HfMo2PtS8 in C2/m, No. 12 by LDA (remark: doubtful: it includes the strain energy of another functional's geometry) => energy of formation -0.89 eV per atom
Pb4HgS5 in R-3m, No. 166 by PET-MAD-S 1.6 (machine-learned potential) => lowest optical phonon at the zone centre (negative if imaginary) 24.99 cm⁻¹